pristine copper (111) substrate, surface Cu atom (bonded to 9 Cu, and to Ge of the adsorbate; level with the adsorbate-free surface's top heavy atom) beside reacted GeF4 (split into F3Ge (on Cu) and F (on Cu)), surface coverage 1.14 nm⁻²
functional: PBEsol ΔSCF on r²SCAN+rVV10 geometries
remark: its lab check passed, but had no case like this; other products may be lower
Fermi-referenced Cu 2p3/2 XPS binding energy calibrated to a single measured peak: 933.09 eV
Cu 2p3/2 relative binding energy (substrate line set to zero): 0.28 eV